DFT results

Within Boltzmann equation in r²SCAN+rVV10, Mg4Te3S (Pmm2) is found to have an off-diagonal share of the lattice thermal conductivity at 300 K from r2SCAN Boltzmann transport of 0.94 %, a ratio of κL in the most conductive direction to that in the least conductive at 300 K (Boltzmann transport, r²SCAN) of 1.37, a lattice thermal conductivity along the least conductive direction at 300 K (dispersion-corrected r2SCAN) of 7.00 W/m·K, a r2SCAN BTE mode-averaged phonon linewidth normalized by frequency at 300 K of 0.87 % and a r2SCAN BTE lattice thermal conductivity at 300 K, averaged over x, y and z of 7.91 W/m·K.
Within Boltzmann equation in r²SCAN, Al₃AgAs₂Te₂ (P4̄m2) is found to have an off-diagonal share of the lattice thermal conductivity at 300 K from r2SCAN Boltzmann transport of 3.00 %, a ratio of κL in the most conductive direction to that in the least conductive at 300 K (Boltzmann transport, r²SCAN) of 3.00, a worst-direction phonon thermal conductivity kph at 300 K (Boltzmann transport, r2SCAN) of 1.19 W/m·K, an average frequency-normalised phonon broadening at 300 K at the r2SCAN level of 1.9 % and a mean phonon thermal conductivity at 300 K calculated with the r2SCAN functional of 2.77 W/m·K.
Within Boltzmann equation in r²SCAN, Hf₆ON (R3̄) is found to have an off-diagonal share of the lattice thermal conductivity at 300 K from r2SCAN Boltzmann transport of 0.35 % and a r2SCAN BTE mode-averaged phonon linewidth normalized by frequency at 300 K of 0.35 %.
Within Boltzmann equation in r²SCAN, MgZnSeS (P3m1) is found to have an off-diagonal share of the lattice thermal conductivity at 300 K from r2SCAN Boltzmann transport of 0.40 %, a ratio of κL in the most conductive direction to that in the least conductive at 300 K (Boltzmann transport, r²SCAN) of 1.39, a worst-direction phonon thermal conductivity kph at 300 K (Boltzmann transport, r2SCAN) of 13.61 W/m·K, a r2SCAN BTE mode-averaged phonon linewidth normalized by frequency at 300 K of 1.03 % and a mean phonon thermal conductivity at 300 K calculated with the r2SCAN functional of 17.1 W/m·K.